Compound & Symmetry & System & Functional & Remark & Overall reaction energy per atom removed [eV] \\
\hline
fluorinated α-Al$_2$O$_3$(0001) with 15.3 F/nm² & - & reaction Al* + 3 F* + 3 H2O(g) → Al vacancy + Al(OH)3(g) + 3 HF(g) at a top Al atom (originally bonded to 3 O and 3 F), 1.37 nm² cell & ωB97M-V//r2SCAN+rVV10 & r2SCAN+rVV10 missed its lab check on which materials etch & 6.07 \\
bulk LaF3 & P-3c1 & etch reaction LaF3(s) + 2 H(Me2amd)(g) → LaF(Me2amd)2(g) + 2 HF(g) (Me2amd = N,N'-dimethylacetamidinate) & rev-vdW-DF2//r2SCAN+rVV10 & only r2SCAN+rVV10 has a lab check's verdict & 4.97 \\
non-crystalline AlF$_3$ & - & reaction Al* + 3 F* + 2 HNMe2(g) → Al vacancy + AlF(NMe2)2(g) + 2 HF(g) at a top Al atom (originally bonded to 5 F), 1.39 nm² cell & r2SCAN+rVV10 & this method missed its lab check on which materials etch; one site of one small amorphous model & 6.40 \\
solid HfF$_4$ & C2/c & etch reaction HfF4(s) + 3 HCl(g) → HfFCl3(g) + 3 HF(g) & RPBE//r2SCAN+rVV10 & only r2SCAN+rVV10 has a lab check's verdict & 1.14 \\
solid HfF$_4$ & C2/c & etch reaction HfF4(s) + 3 CH3SH(g) → HfF(SCH3)3(g) + 3 HF(g) & r2SCAN+rVV10 & - & 5.44 \\
chlorinated monoclinic HfO2(-111), with 9.2 Cl per nm² & - & reaction Hf* + 4 Cl* + 4 Hacac(g) → Hf vacancy + Hf(acac)4(g) + 4 HCl(g) at a top Hf atom (originally bonded to 4 O and 3 Cl), 1.31 nm² cell & RPBE//r2SCAN+rVV10 & r2SCAN+rVV10 missed its lab check on which materials etch; includes the strain of a crowded layer; may include a rearrangement of the surface & -1.45 \\
solid ZrF$_4$ & C2/c & etch reaction ZrF4(s) + HI(g) → ZrF3I(g) + HF(g) & rev-vdW-DF2//r2SCAN+rVV10 & only r2SCAN+rVV10 has a lab check's verdict & 2.26 \\